Crystal, Space group, System, Theory, Remark, Result
fcc Cu bicrystal with substitutional Ag at its Σ5 (310)[001] symmetric tilt boundary, -, "Ag at one atom per 0.20 nm² of GB, loading along the GB normal at 0 K, no Poisson relaxation, 40-site bicrystal cell, narrowest dimension 3.6 Å, GB separation 12 Å, strain from clean bicrystal length L0, σ > 0 in tension", RPBE, -, stress along the loading direction at 15.75% strain 12.6 GPa; stress along the loading direction at 16.5% strain 12.2 GPa
rutile SnO₂, P4₂/mnm, "pair made of a N substitutional on O and a Zn substitutional on Sn, lowest-energy structure taken separately for each charge", HSE06 hybrid DFT, not checked against measurements, "trace of the relaxation volume tensor for q = +2, EF at the VBM 6.4 Å3; Ω_rel for q = +2 with EF at the conduction-band minimum 24.0 Å3"
the aqueous cleavage of the Ti-O bond of Ti(OSiH3)2(OH)-OSiH3 (a cluster model of a silicate of Ti) by H3PO4, -, "3 further explicit waters, etchant at 1 mol/L, a path on which the metal first binds the new group", ωB97M-V/SMD//B3LYP-D4, "this method missed its lab check; rough, as its top isn't a saddle; the metal has fewer neighbors than in many solids, so may react far more easily than its film; the metal may hold too few waters; ωB97M-V's barriers on metals are below measured ones; forms with a further bridge, which can be much lower, were left out", gas-phase electronic component of the free-energy barrier at 25 °C 57.7 kJ mol⁻¹; continuum solvation component of the Gibbs free energy barrier at 25 °C 7.0 kJ mol⁻¹; vibrational zero-point term in the activation Gibbs energy at T = 25 °C -9.0 kJ mol⁻¹; thermal enthalpy part of the Gibbs energy barrier at 25 °C 0.5 kJ mol⁻¹; contribution of the entropy of activation to ΔG‡ at 25 °C (−TΔS‡) -3.2 kJ mol⁻¹
hydroxylated α-Al₂O₃(0001) (15.3 bridging OH/nm²), -, "band of the antisymmetric Mo-F stretch of F bonded to Mo (mixed with the Mo-O stretch of OH bonded to Mo; the higher in wavenumber of 2 such; one mode per cell) at the reacting site after the step O-MoF5* + H2O → O-MoF4(OH)* + HF (earlier: MoF6 binds at O-H and loses F as HF), 1.4 nm² supercell", rev-vdW-DF2, the product may have lower forms, d_avg of the bonds involved in the stretching mode 1.890 Å
"Si(100)-(2×1), with one F on each dimer atom", -, "surface F atom (bonded to Si, and to Al of the adsorbate; 0.1 Å above the adsorbate-free surface's top heavy atom) beside reacted AlEt3 (split into C4H10AlF (with F from the slab, on F) and C2H5 (on Si)), coverage 0.85 per nm²", PBEsol ΔSCF on r²SCAN+rVV10 geometries, "its lab check passed, but had no case like this; other products may be lower", "F 1s BE (vs. E_vac of the adsorbate-free surface, one-point calibration to experiment) 692.73 eV"
bare Co(0001), -, "reaction NMe2* → NMe* + CH3* (ligand's decomposition on a metal; following HNMe2 → NMe2* + H), 0.84 nm² cell", RPBE//r²SCAN+rVV10, not checked against measurements, Ea 1.35 eV; activation energy of the reverse reaction 1.62 eV
"I-covered ZrN(100) at a coverage of 1.2 I atoms/nm², starting from the clean surface", -, surface unit cell of 0.84 nm², r²SCAN+rVV10, from a provisional projection, "initial-state average ICOHP of the back bonds to N left unbroken, for surface Zr that gains 1 added I neighbors -3.69 eV; mean ICOHP of remaining zirconium–nitrogen back bonds after the modification at surface Zr attached to 1 added I -3.38 eV"
sphalerite ZnTe, -, Br substitutional on Te, r²SCAN+rVV10, -, Bader charge on Br for defect charge state q = +1 -0.60 e; Bader charge on Br for defect charge state q = -1 -0.61 e
BN, F-43m, "B on N's site, charge +3, spin 1/2, about C1 symmetry", DD-PBE0 on HSE06 geometries, this charge is never the stable one, spin population summed over all B atoms 0.73 electrons; spin population summed over all N atoms 0.26 electrons
In-Ga-O in the amorphous phase (In:Ga at. ratio 1:2), -, "O atom (neighbours Ga at 1.88 Å (which has 5 O), In at 2.16 Å (5 O), In at 2.20 Å (5 O), Ga at 2.20 Å (5 O); 1.39 Å from the defect) at an O vacancy (charge 0; the missing O was bonded to 2 In and 2 Ga; nearest metals In at 1.8 Å, Ga at 2.1 Å, Ga at 2.1 Å, In at 2.6 Å and Ga at 3.3 Å), spectrum broadened by 1 eV, photon energies calibrated using the experimental ZnO peak", r²SCAN with a full core hole, such values missed their lab check; a learned potential made the glass, "oxygen K-edge XAS onset (0.25 Mb cross-section threshold) 532.09 eV; center of gravity of the O K-edge absorption from 528 to 548 eV 538.44 eV; E_peak (O K-edge XAS, peak 1 of 4) 533.5 eV; energy of the 2nd of 4 peaks in the O K-edge XANES 534.9 eV; photon energy at the 3rd of 4 O K-edge absorption maxima 540.0 eV; O K-edge NEXAFS peak position (4th of 4) 542.4 eV"
NiAl, Pm-3m, "adsorbed atomic C on the (110) surface, unreconstructed, with the step along [1-11], on the vicinal (5 4 -1) surface with terraces 10.5 Å wide, one C per 9.9 Å of step, with C at the step, bonded to 1 Ni of the step's edge, 1 Ni of the terrace, 1 Al of the step's edge and 1 Al of the terrace", r²SCAN+rVV10 on rescaled PBEsol geometries, not checked against measurements, relative energy ΔE with respect to the most favorable terrace site 0.14 eV
Al–P bond oxidation in AlCl₂(H₂O)-PH₂ (AlP cluster model) by aqueous Br₂, -, "stepwise oxidative pathway, 1 M etchant, 3 added explicit waters", ωB97M-V/C-PCM//B3LYP-D4, "this method missed its lab check; the change with temperature is unreliable; rough, as its top isn't a saddle; the metal has fewer neighbors than in many solids, so may react far more easily than its film; the metal may hold too few waters; ωB97M-V's barriers on metals are below measured ones", log10 of the pseudo-first-order Eyring rate constant per bond in s⁻¹ at 80 °C and 1 mol/L etchant 12.1
bare hexagonal La2O3(0001), -, "band of the La-O stretch of O bonded to Hf and two La (mixed with the Hf-Cl stretch of Cl bonded to Hf; one mode per cell) at the reacting site after the step HfCl4 → HfCl3* + Cl*, 1.2 nm² cell", rev-vdW-DF2, "other bonds also changed, which the equation doesn't show; the product may have lower forms", d_avg of the bonds involved in the stretching mode 2.544 Å
RuSi, Pm-3m, "K migration by the vacancy mechanism, on Si's site, paired with a vacancy of Si, rich limits set by the pure elements or spontaneous vacancies, ignoring other compounds", r2SCAN meta-GGA, this method missed its lab check; may not be converged with the cell's size; diffusion in real samples may be far faster, diffusion activation energy at the equilibrium vacancy concentration under Ru-rich conditions 2.06 eV; diffusion activation energy at the equilibrium vacancy concentration under Si-rich conditions 2.33 eV
an N vacancy with added H near the interface of Si3N4 on the polar faces of GaN, -, "3.9 Å into the GaN from interface 1, the Ga face, (0001), of GaN against Si3N4", TASK, one site in one model; a metastable level in HSE06; the same calculation in HSE06 missed its lab check, (+1/0) charge transition level above the VBM of GaN 1.32 eV
a shorted capacitor of wurtzite AlN (0001) between RuAl(110) electrodes, -, "8 cation planes thick, CsCl-type RuAl strained to fit the film, abrupt single-domain model, polarized from bottom to top, with one N vacancy in the outermost layer at the top interface, one per 83 Å², neutral cell", PBEsol on r²SCAN+rVV10 geometries, not checked against measurements; the electrode is strained by up to 6.2%; an electrode reconstructed, uncorrected vacancy formation energy referenced to N₂ at 0 K 2.74 eV